Simulation summary

formula, functional, remark, result
vertical MoSeTe/MoSi2N4 heterostructure of monolayers, HSE06 with r²SCAN's spin-orbit shift, -, calculated Eg(MoSi2N4) 2.40 eV; calculated Eg(MoSeTe) 1.59 eV
TaO2(100)/AlSb(111)B Schottky contact, r²SCAN+rVV10 with HSE06 band edges, this method failed a lab check: a barrier's change between two metals on one substrate, φBn 1.37 eV; φBp 0.185 eV